RPA@r2SCAN run on AlB₂N₂P (space group Imm2) (remark: doubtful: it includes the strain energy of another functional's geometry) finished: E_form = -0.6 eV/atom
r2SCAN+D3(BJ)-ATM run on Ta₂V₃Rh (space group R3̄m) finished: E_form = -0.3 eV/atom
OFR2 run on Pd₂AuTe₆ (space group P3̄1m) finished: E_form = -0.3 eV/atom
RPA@PBEsol run on inverse Heusler Mn₂CoSi (space group F4̄3m) (remark: doubtful: it includes the strain energy of another functional's geometry) finished: E_form = -0.3 eV/atom
rVV10 run on Ni₃Cu₆Sn₂Bi (space group P3m1) (remark: doubtful: it includes the strain energy of another functional's geometry) finished: E_form = 0.1 eV/atom
AM05 run on La₄Sc₃InO₁₂ (space group P1̄) (remark: doubtful: it includes the strain energy of another functional's geometry) finished: E_form = -3.4 eV/atom
PET-OMat-S (machine-learned potential) run on TiMo₂Al₂ (space group P4/mbm) finished: E_form = -0.2 eV/atom
DFT (PBEsol) run on Zr₃GeN (space group Cmcm) finished: E_form = -1.3 eV/atom
WC run on CdHgO2 (space group I-42d) (remark: doubtful: it includes the strain energy of another functional's geometry) finished: E_form = -0.8 eV/atom
r2SCAN meta-GGA run on La₂Bi₄O₉ (space group C2) finished: E_form = -2.1 eV/atom
PET-MAD-S 1.6 (machine-learned potential) run on Sn7Ge5Pb2 (space group Cm) finished: E_form = 0.1 eV/atom
OFR2 run on WCoGe (space group Pnma) (remark: doubtful: it includes the strain energy of another functional's geometry) finished: E_form = 0.0 eV/atom